When tetragonal ordered Mg₀.₂₅Zn₀.₂₅Cd₀.₂₅Hg₀.₂₅Te in #82 is calculated with DFT (PBEsol), the aggregate shear-wave velocity VS is 1.617 km s⁻¹ and the Debye temperature ΘD from the average sound velocity is 169.6 K.

We ran PET-OMAD-S (machine-learned potential) on neutral Cuᵢ in tetragonal ordered Hf₀.₅Zr₀.₅CuSn₂ in #99 (32-atom cell, μi = μi(pure element)) and found that its E_form is 0.99 eV.

We ran DFT (PBEsol) on trigonal intermetallic AgZnIn in #156 and found that its a is 3.095 Å, its lattice parameter c is 6.692 Å, its ρ is 8.619 g/cm³, its average nearest-neighbour interatomic distance is 2.769 Å and its average distance from In to its 12 nearest neighbors is 3.021 Å.

We ran hybrid DFT (HSE06) on the (010) face of orthorhombic Sc₄CP₂ in #55 (t_film = 15.5 Å) and found that its calculated bandgap energy is 0.00 eV.

When an atomically thin sheet of trigonal ScAgP₂Se₆ in #163 (2-layer-thick film) is calculated with DFT-LDA, the VBM depth below vacuum is 5.76 eV.

We ran HSE03 on the (110) face of tetragonal intermetallic CoPt₂ in #139 (t_film = 7.6 Å) and found that its electronic density of states near the Fermi level (within about 0.2 eV) is 0.411 states/eV per atom, its spin polarisation of the electronic states near the Fermi level is -0.65 % and its maximum atom-resolved spin moment is 2.572 μB.

We ran hybrid DFT (HSE06) on neutral Caᵢ in orthorhombic intermetallic Ca₂Ag₄Al₅ in #69 (simulation box of 33 atoms) and found that its electronic density of states near the Fermi level (within about 0.4 eV) is 0.281 states/eV per atom.

When monoclinic ordered Zr₀.₅Ti₀.₅Se₂ in #10 is calculated with HSE06+D3(BJ), the calculated bandgap energy is 0.42 eV.

We ran optB88-vdW on neutral Ta_Mo in orthorhombic TaMoS₂Se₂ in #26 (24-atom cell, μi = μi(pure element)) (remark: doubtful: it includes the strain energy of another functional's geometry) and found that its E_form is -0.42 eV.

We ran MVS on the (001) face of tetragonal intermetallic HfGaAl in #129 (t_film = 14.0 Å) and found that its work function is 4.10 eV.

We ran r2SCAN+SOC on tetragonal intermetallic Y₂Sc₂CdIn₁₁ in #107 (middle pair) (remark: doubtful: the reference from which the result counts may be unsound) and found that its pairwise interaction energy ΔE_int (positive = repulsive) is -0.152 eV.

We ran DFT (r2SCAN) on neutral Cuᵢ in monoclinic strontium zinc fluoride SrZn₂F₆ in #12 (simulation box of 36 atoms) and found that its greatest distance moved by any host atom is 0.651 Å.

When Fe_Co (site 1 of 2) in orthorhombic intermetallic Co₂AuSn in #47 (in-plane biaxial strain of +1%, (100)-oriented ({110} in the tetragonal setting), 1 of 16 sites doped) is calculated with SOGGA, the electronic density of states near the Fermi level (within about 0.4 eV) is 1.065 states/eV per atom, the spin polarisation of the electronic states near the Fermi level is -46.43 %, the total spin magnetic moment of the cell is 10.98 μB and the maximum atom-resolved spin moment is 2.387 μB.

We ran PET-MAD-S 1.6 (machine-learned potential) on a neutral Nb-on-Ta antisite in TaNbMo6 in P4/mmm (32-atom cell, from the pure elements) and found that its E_form is 0.23 eV.

When tetragonal intermetallic RbMgBi in #129 is calculated with revTPSS, the effective mass of electrons is 0.07 m_e.

We ran DFT (r2SCAN) on Ga_Zn in trigonal intermetallic BaLaAu₂Zn₂ in #164 (on 1 of 8 sublattice sites) and found that its a is 4.623 Å, its lattice parameter c is 8.355 Å, its average bond length at the dopant site (3 nearest neighbors) is 2.659 Å and its ΔV/V (per-atom volumes) is 0.211 %.